Relaxed structures from a DFT study of Sb on Al's site at the Sb core of the 30° Shockley partial in AlSb (F-43m)

They can include metastable forms and reference structures, such as a clean host or a free molecule. Learned potentials proposed many of the starting structures, and made any amorphous part.

The defect in the dipole's cell (Al287Sb289, charge +2, net moment 1 μB), relaxed in r2SCAN:
576
Lattice="23.3494 -21.4254 1.0394 22.1577 21.4254 -0.9375 0 0 17.4789" pbc="T T T"
Sb 13.613 10.258 -0.402
Al 16.159 11.135 -0.263
Al 31.296 11.135 -0.329
Sb 18.737 6.686 -0.208
Sb 26.314 6.668 -0.175
Al 21.268 7.565 -0.172
Al 28.83 7.553 -0.235
Sb 21.231 10.239 -0.191
Sb 28.792 10.224 -0.242
Al 23.757 11.12 -0.187
Sb 16.182 13.816 -0.236
Sb 23.752 13.796 -0.152
Al 18.722 14.698 -0.161
Al 26.27 14.68 -0.186
Sb 23.88 3.105 -0.082
Al 18.804 4.015 -0.118
Al 26.394 3.997 -0.111
Sb 18.789 17.376 -0.069
Sb 26.287 17.355 -0.106
Al 21.327 18.281 -0.046
Sb 21.495 -0.453 0.073
Al 24.008 0.434 0.05
Al 16.573 0.456 0.074
Sb 19.137 -4.014 0.23
Al 21.651 -3.125 0.193
Sb 14.11 -0.475 0.17
Al 14.138 -3.168 0.321
Al 29.273 -3.117 0.257
Sb 34.463 -3.909 0.417
Al 11.685 -6.871 0.505
Al 34.443 -6.61 0.521
Sb 11.709 -4.237 0.517
Sb 9.136 -7.634 0.641
Al 6.632 -3.175 0.756
Al 37.022 -3.068 0.907
Sb 6.667 -0.483 0.891
Al 4.224 0.476 1.023
Sb 44.897 -0.463 1.158
Al 42.397 0.447 1.229
Sb 4.533 3.14 1.277
Al 7.062 4.055 1.263
Sb 37.194 -0.41 1.372
Sb 7.202 6.718 1.46
Al 37.578 4.078 1.614
Al 9.74 7.599 1.616
Sb 37.622 6.739 1.659
Sb 12.461 3.066 1.781
Sb 35.075 3.252 1.814
Al 32.589 7.616 1.807
Sb 32.57 10.276 1.832
Al 12.346 11.182 1.755
Sb 14.926 6.697 1.861
Sb 30.098 6.676 1.942
Sb 17.434 10.253 1.936
Sb 10.416 -0.672 2.002
Al 15.005 4.032 1.999
Al 30.165 4.001 2.01
Sb 22.533 6.673 2.021
Al 17.471 7.578 1.964
Al 25.054 7.557 2.01
Sb 25.015 10.23 1.994
Al 19.97 11.133 1.992
Al 27.534 11.111 1.95
Sb 19.979 13.81 2.027
Sb 27.52 13.783 1.982
Al 22.507 14.697 2.044
Sb 32.743 -0.457 2.124
Sb 20.09 3.114 2.08
Sb 27.659 3.106 2.077
Al 22.613 4.001 2.09
Sb 22.557 17.375 2.135
Al 25.081 18.276 2.109
Sb 25.307 -0.458 2.229
Al 27.819 0.434 2.188
Al 22.909 -17.386 2.344
Sb 17.738 -0.452 2.311
Al 12.804 0.421 2.304
Al 20.247 0.445 2.259
Sb 20.394 -18.299 2.389
Sb 22.987 -14.713 2.435
Al 25.511 -13.817 2.438
Sb 22.932 -4.014 2.384
Al 17.882 -3.128 2.417
Al 25.454 -3.128 2.386
Al 17.973 -13.805 2.504
Sb 17.979 -11.136 2.536
Sb 25.542 -11.142 2.477
Al 28.071 -10.252 2.52
Al 20.494 -10.248 2.484
Sb 20.473 -7.575 2.471
Sb 28.07 -7.577 2.499
Al 22.992 -6.687 2.452
Sb 15.381 -4.035 2.512
Sb 30.565 -4.01 2.484
Al 33.091 -3.079 2.535
Al 15.422 -6.713 2.557
Al 30.602 -6.684 2.58
Al 10.393 -3.293 2.628
Al 35.055 0.714 2.627
Sb 33.156 -11.142 2.674
Al 12.937 -10.293 2.678
Sb 12.923 -7.629 2.714
Sb 35.715 -7.55 2.74
Al 7.873 -6.763 2.839
Sb 7.878 -4.096 2.898
Al 38.265 -6.699 2.977
Al 8.106 0.396 2.97
Sb 38.323 -4.02 3.069
Al 40.884 -3.144 3.163
Sb 3.075 -0.464 3.227
Al 0.582 0.457 3.293
Sb 41.15 -0.475 3.395
Al 38.651 0.398 3.509
Sb 8.23 3.051 3.451
Sb 38.801 3.098 3.751
Sb 11.08 6.811 3.864
Al 36.368 7.608 3.863
Al 33.872 4.176 4.008
Sb 33.831 6.814 4
Al 13.681 7.586 4.033
Sb 13.618 10.273 3.973
Al 31.311 11.134 4.037
Sb 10.996 3.916 4.071
Al 28.837 7.566 4.131
Sb 28.799 10.237 4.126
Al 16.166 11.15 4.111
Sb 16.175 13.83 4.139
Sb 16.29 3.108 4.205
Sb 31.43 3.102 4.183
Al 18.824 4.006 4.248
Sb 18.736 6.68 4.167
Sb 26.323 6.672 4.192
Al 21.268 7.565 4.199
Sb 21.235 10.24 4.178
Al 23.762 11.126 4.183
Sb 23.767 13.804 4.217
Al 18.717 14.703 4.215
Al 26.289 14.691 4.185
Al 31.525 0.407 4.335
Sb 23.884 3.109 4.284
Al 26.396 3.998 4.255
Sb 18.771 17.38 4.314
Sb 26.338 17.373 4.264
Al 21.306 18.281 4.331
Sb 21.543 -0.454 4.43
Sb 29.023 -0.461 4.418
Al 24.048 0.438 4.405
Sb 24.15 -18.289 4.527
Al 26.68 -17.378 4.537
Al 16.423 0.439 4.468
Al 19.141 -17.398 4.59
Sb 26.77 -14.705 4.629
Al 21.728 -13.819 4.629
Sb 24.258 -7.577 4.645
Sb 19.155 -4.02 4.597
Sb 26.731 -4.021 4.594
Al 21.665 -3.126 4.561
Al 29.257 -3.123 4.635
Sb 13.893 -0.482 4.596
Sb 19.213 -14.72 4.673
Al 29.302 -13.81 4.692
Sb 21.749 -11.143 4.666
Sb 29.351 -11.132 4.72
Al 16.721 -10.258 4.732
Al 24.272 -10.252 4.66
Sb 16.7 -7.589 4.725
Al 19.211 -6.694 4.658
Al 26.786 -6.694 4.671
Al 14.102 -3.158 4.688
Sb 14.216 -11.162 4.83
Al 31.888 -10.241 4.845
Sb 31.914 -7.551 4.79
Sb 34.482 -3.908 4.782
Al 11.627 -6.704 4.881
Al 34.449 -6.612 4.891
Sb 11.59 -4.003 4.898
Sb 9.13 -7.622 5.009
Al 6.707 -3.173 5.135
Sb 6.969 -0.488 5.244
Al 35.113 0.713 5.242
Al 37.063 -3.102 5.258
Al 4.439 0.447 5.367
Sb 44.817 -0.462 5.554
Al 42.318 0.45 5.637
Sb 37.43 -0.478 5.72
Sb 4.611 3.123 5.666
Al 7.152 4.017 5.747
Sb 7.24 6.693 5.83
Al 37.603 4.081 5.951
Sb 37.63 6.74 6.029
Sb 35.116 3.229 6.139
Al 9.774 7.568 6.085
Al 12.346 11.181 6.138
Al 32.582 7.626 6.21
Sb 32.567 10.283 6.215
Al 30.154 4.007 6.347
Sb 14.925 6.68 6.26
Sb 30.091 6.681 6.311
Al 17.467 7.575 6.338
Sb 17.437 10.25 6.306
Al 27.534 11.107 6.322
Sb 27.65 3.107 6.447
Al 15.103 4.01 6.402
Sb 22.536 6.674 6.39
Al 25.057 7.556 6.376
Sb 25.015 10.229 6.364
Al 19.973 11.131 6.361
Sb 19.984 13.807 6.393
Sb 27.517 13.778 6.359
Al 22.512 14.698 6.409
Sb 32.962 -0.396 6.479
Sb 12.635 2.975 6.491
Sb 20.1 3.116 6.454
Al 22.62 4.002 6.461
Sb 22.567 17.375 6.493
Al 25.09 18.283 6.464
Sb 17.773 -0.461 6.615
Sb 25.275 -0.461 6.62
Al 20.274 0.446 6.592
Al 27.775 0.434 6.589
Al 22.899 -17.385 6.722
Sb 20.378 -18.296 6.765
Sb 22.982 -14.71 6.808
Al 25.506 -13.809 6.815
Sb 25.544 -11.134 6.848
Sb 20.469 -7.574 6.848
Al 22.989 -6.689 6.826
Sb 22.927 -4.015 6.76
Sb 30.589 -3.988 6.848
Al 17.886 -3.135 6.771
Al 25.448 -3.13 6.761
Al 17.978 -13.802 6.872
Sb 17.979 -11.133 6.911
Al 20.494 -10.246 6.857
Al 28.075 -10.245 6.898
Sb 28.08 -7.567 6.869
Al 15.429 -6.721 6.912
Al 30.614 -6.669 6.949
Sb 15.385 -4.047 6.855
Al 33.121 -3.045 6.892
Al 12.731 0.336 6.89
Al 12.936 -10.297 7.013
Sb 12.926 -7.635 7.009
Sb 33.166 -11.166 7.053
Sb 35.711 -7.55 7.114
Al 7.87 -6.776 7.22
Al 10.379 -3.294 7.204
Sb 7.868 -4.115 7.311
Al 38.259 -6.695 7.362
Sb 38.304 -4.014 7.468
Al 40.863 -3.134 7.547
Sb 3.121 -0.456 7.521
Al 8.021 0.476 7.546
Al 0.622 0.46 7.609
Sb 10.385 -0.677 7.827
Sb 41.054 -0.457 7.818
Sb 8.483 3.109 7.913
Al 38.546 0.472 7.969
Sb 38.781 3.146 8.136
Al 36.363 7.614 8.229
Sb 11.076 6.626 8.281
Sb 13.616 10.255 8.343
Al 11.061 3.932 8.386
Al 33.869 4.054 8.351
Sb 33.855 6.725 8.358
Al 13.616 7.566 8.411
Al 31.296 11.132 8.411
Sb 31.393 3.131 8.541
Sb 18.745 6.689 8.539
Al 28.829 7.552 8.505
Sb 28.792 10.223 8.498
Al 16.16 11.136 8.48
Sb 16.183 13.816 8.505
Al 31.608 0.469 8.621
Sb 16.349 3.107 8.619
Al 18.859 4.019 8.639
Al 26.395 3.997 8.629
Sb 26.314 6.669 8.565
Al 21.274 7.57 8.57
Sb 21.236 10.244 8.55
Al 23.761 11.125 8.553
Sb 23.757 13.801 8.589
Al 18.723 14.699 8.579
Al 26.276 14.687 8.555
Sb 26.3 17.363 8.636
Sb 23.88 3.107 8.661
Sb 18.79 17.377 8.671
Al 21.327 18.282 8.694
Sb 21.497 -0.452 8.814
Sb 29.1 -0.451 8.752
Al 16.605 0.443 8.819
Al 24.009 0.435 8.79
Sb 24.164 -18.29 8.888
Al 26.696 -17.384 8.899
Al 21.651 -3.124 8.933
Al 19.139 -17.391 8.968
Sb 19.211 -14.714 9.046
Sb 26.781 -14.709 8.989
Al 21.728 -13.817 9.002
Sb 21.753 -11.141 9.036
Al 24.275 -10.249 9.032
Sb 24.264 -7.574 9.014
Al 19.197 -6.69 9.031
Al 26.792 -6.687 9.039
Sb 19.137 -4.015 8.971
Sb 26.742 -4.012 8.96
Al 29.271 -3.117 8.997
Sb 14.166 -0.539 8.954
Al 29.32 -13.827 9.061
Sb 29.357 -11.145 9.087
Al 16.708 -10.257 9.103
Sb 16.683 -7.585 9.101
Al 14.16 -3.214 9.073
Sb 14.192 -11.141 9.2
Al 31.893 -10.248 9.218
Sb 31.91 -7.556 9.16
Al 11.687 -6.88 9.246
Sb 34.462 -3.911 9.157
Al 34.442 -6.613 9.265
Sb 11.717 -4.25 9.258
Sb 9.137 -7.638 9.382
Al 6.646 -3.155 9.505
Al 37.021 -3.069 9.648
Sb 6.703 -0.459 9.657
Al 4.252 0.486 9.769
Sb 44.896 -0.462 9.897
Al 42.396 0.448 9.969
Sb 4.614 3.143 10.037
Sb 37.192 -0.41 10.11
Al 7.183 4.015 10.098
Sb 7.238 6.693 10.214
Al 37.575 4.079 10.352
Sb 37.62 6.74 10.399
Al 9.786 7.554 10.43
Al 32.589 7.614 10.547
Al 12.343 11.177 10.502
Sb 12.456 3.065 10.608
Sb 35.072 3.252 10.552
Sb 14.919 6.685 10.616
Sb 32.57 10.274 10.572
Sb 10.439 -0.681 10.748
Al 14.983 4.01 10.725
Sb 30.097 6.676 10.682
Al 17.457 7.573 10.706
Sb 17.433 10.25 10.677
Sb 25.016 10.231 10.735
Al 19.968 11.132 10.732
Al 27.535 11.111 10.691
Sb 27.522 13.783 10.723
Sb 20.107 3.114 10.845
Sb 27.658 3.106 10.818
Al 22.624 4.003 10.841
Al 30.165 4.001 10.75
Sb 22.534 6.675 10.764
Al 25.056 7.558 10.751
Sb 19.979 13.81 10.767
Al 22.507 14.698 10.783
Al 25.082 18.28 10.846
Sb 32.742 -0.457 10.863
Al 27.818 0.435 10.928
Sb 22.559 17.375 10.873
Sb 25.306 -0.457 10.97
Al 12.823 0.432 11.025
Al 20.258 0.444 11.005
Sb 20.394 -18.298 11.129
Al 22.91 -17.386 11.086
Sb 22.931 -4.012 11.124
Al 25.453 -3.127 11.126
Sb 17.752 -0.455 11.066
Sb 22.989 -14.712 11.174
Al 17.97 -13.804 11.244
Al 25.514 -13.817 11.179
Sb 25.543 -11.142 11.216
Al 20.492 -10.246 11.223
Sb 20.471 -7.573 11.212
Sb 28.07 -7.579 11.237
Al 22.99 -6.686 11.191
Sb 30.564 -4.01 11.222
Al 17.888 -3.13 11.163
Sb 17.977 -11.134 11.277
Al 28.074 -10.255 11.262
Al 15.427 -6.725 11.306
Al 30.602 -6.685 11.32
Sb 15.392 -4.053 11.272
Al 33.09 -3.079 11.274
Sb 33.166 -11.177 11.423
Al 12.937 -10.296 11.419
Al 10.401 -3.296 11.367
Al 35.053 0.714 11.366
Sb 12.924 -7.633 11.457
Sb 35.715 -7.554 11.48
Al 7.874 -6.763 11.579
Sb 7.886 -4.098 11.639
Al 38.264 -6.701 11.718
Al 8.161 0.454 11.73
Sb 38.322 -4.021 11.809
Al 40.882 -3.145 11.901
Sb 3.079 -0.461 11.96
Al 0.585 0.459 12.029
Sb 41.147 -0.476 12.133
Al 38.648 0.398 12.248
Sb 8.5 3.084 12.272
Sb 38.797 3.098 12.489
Sb 11.075 6.617 12.643
Al 36.367 7.608 12.604
Al 11.07 3.914 12.705
Al 33.872 4.176 12.747
Sb 33.831 6.814 12.74
Sb 13.612 10.252 12.711
Al 13.609 7.559 12.771
Al 16.153 11.139 12.849
Al 31.312 11.133 12.776
Sb 16.262 3.112 12.949
Sb 31.43 3.102 12.922
Sb 18.729 6.678 12.907
Sb 26.324 6.672 12.932
Al 21.261 7.563 12.94
Al 28.838 7.565 12.871
Sb 21.233 10.238 12.918
Sb 28.8 10.237 12.865
Al 23.759 11.125 12.923
Sb 16.172 13.822 12.878
Al 26.288 14.692 12.923
Sb 23.888 3.108 13.034
Al 18.801 4.004 12.996
Al 26.399 3.998 13
Sb 23.766 13.803 12.956
Al 18.712 14.699 12.953
Sb 26.339 17.374 13.001
Al 24.05 0.438 13.149
Al 31.524 0.407 13.074
Sb 18.769 17.377 13.052
Al 21.303 18.279 13.068
Sb 21.546 -0.454 13.179
Sb 29.023 -0.461 13.157
Al 16.414 0.447 13.208
Sb 24.161 -18.289 13.261
Al 19.135 -17.397 13.325
Al 26.696 -17.381 13.266
Sb 19.157 -4.02 13.344
Sb 26.731 -4.019 13.332
Al 21.667 -3.126 13.304
Sb 13.884 -0.474 13.333
Sb 19.211 -14.719 13.411
Sb 26.776 -14.706 13.365
Al 21.726 -13.817 13.365
Al 29.313 -13.816 13.426
Sb 21.748 -11.141 13.404
Al 24.27 -10.25 13.396
Sb 24.257 -7.576 13.383
Al 19.212 -6.693 13.402
Al 26.785 -6.692 13.407
Al 14.101 -3.148 13.433
Al 29.257 -3.122 13.372
Sb 29.356 -11.136 13.457
Al 16.722 -10.26 13.477
Sb 16.702 -7.591 13.476
Sb 31.915 -7.553 13.526
Sb 34.482 -3.908 13.521
Sb 14.216 -11.162 13.572
Al 31.895 -10.245 13.579
Al 11.627 -6.703 13.622
Al 34.449 -6.612 13.629
Sb 11.592 -4.004 13.64
Sb 9.132 -7.624 13.748
Al 6.706 -3.164 13.867
Al 37.063 -3.102 13.997
Sb 6.968 -0.478 13.965
Al 35.113 0.714 13.981
Al 4.439 0.453 14.1
Sb 44.813 -0.463 14.287
Al 42.315 0.45 14.373
Sb 4.625 3.127 14.394
Al 7.175 4.013 14.434
Sb 37.43 -0.478 14.46
Sb 7.239 6.693 14.569
Al 37.603 4.08 14.691
Sb 37.63 6.74 14.769
Al 9.782 7.564 14.774
Sb 35.116 3.229 14.878
Al 12.342 11.18 14.865
Sb 12.398 3.046 14.986
Sb 14.902 6.668 14.984
Al 32.583 7.626 14.951
Sb 17.428 10.241 15.042
Sb 32.568 10.284 14.956
Al 14.945 3.987 15.095
Al 30.157 4.007 15.088
Sb 22.534 6.672 15.129
Sb 30.092 6.681 15.051
Al 17.444 7.563 15.074
Al 25.056 7.554 15.116
Sb 25.014 10.227 15.103
Al 19.964 11.125 15.099
Al 27.533 11.106 15.061
Sb 19.98 13.802 15.132
Sb 27.515 13.776 15.097
Al 22.507 14.694 15.147
Sb 32.962 -0.396 15.218
Sb 20.084 3.115 15.196
Sb 27.654 3.106 15.189
Al 22.609 4 15.203
Sb 22.562 17.372 15.23
Al 25.084 18.28 15.198
Al 20.264 0.446 15.334
Al 27.778 0.434 15.33
Al 22.89 -17.383 15.446
Sb 17.761 -0.454 15.359
Sb 25.278 -0.462 15.362
Sb 20.372 -18.297 15.498
Sb 22.98 -14.709 15.542
Al 25.503 -13.806 15.544
Sb 22.93 -4.017 15.502
Al 17.882 -3.128 15.514
Al 25.45 -3.131 15.501
Al 17.978 -13.804 15.612
Sb 25.542 -11.132 15.583
Al 20.495 -10.247 15.597
Al 28.073 -10.24 15.626
Sb 20.471 -7.575 15.589
Sb 28.079 -7.563 15.604
Al 22.991 -6.689 15.566
Sb 15.38 -4.034 15.602
Sb 30.589 -3.985 15.585
Al 33.122 -3.044 15.631
Al 12.662 0.425 15.567
Sb 17.981 -11.135 15.653
Al 15.426 -6.711 15.657
Al 30.613 -6.665 15.682
Sb 33.164 -11.17 15.787
Al 12.937 -10.295 15.754
Sb 12.926 -7.632 15.751
Sb 35.71 -7.551 15.852
Al 10.371 -3.286 15.939
Al 7.869 -6.778 15.955
Sb 7.863 -4.116 16.041
Al 38.257 -6.696 16.099
Sb 38.304 -4.015 16.207
Sb 3.11 -0.459 16.248
Al 40.862 -3.135 16.285
Al 0.613 0.458 16.342
Al 7.993 0.474 16.277
Sb 10.363 -0.665 16.555
Sb 41.056 -0.458 16.557
Sb 8.43 3.113 16.647
Al 38.548 0.472 16.708
Sb 38.782 3.145 16.875
Al 10.998 3.959 17.04
Sb 11.063 6.646 17
Al 36.364 7.614 16.97
Al 33.871 4.055 17.092
Sb 33.856 6.725 17.098
Al 13.609 7.569 17.132
Sb 16.269 3.115 17.313
Sb 31.396 3.131 17.281
Al 31.61 0.469 17.361
Sb 29.102 -0.451 17.492
Sb 24.143 -18.29 17.613
Al 26.667 -17.377 17.6
Al 19.14 -17.393 17.706
Sb 26.769 -14.704 17.72
Al 21.729 -13.818 17.739
Sb 26.744 -4.013 17.7
Sb 19.212 -14.716 17.785
Al 29.302 -13.81 17.773
Sb 21.754 -11.143 17.775
Sb 29.349 -11.131 17.819
Al 16.709 -10.257 17.843
Al 24.276 -10.25 17.769
Sb 16.683 -7.584 17.84
Sb 24.266 -7.575 17.754
Al 19.198 -6.69 17.771
Al 26.793 -6.687 17.777
Sb 14.193 -11.141 17.94
Al 31.886 -10.234 17.935
Sb 31.907 -7.546 17.894
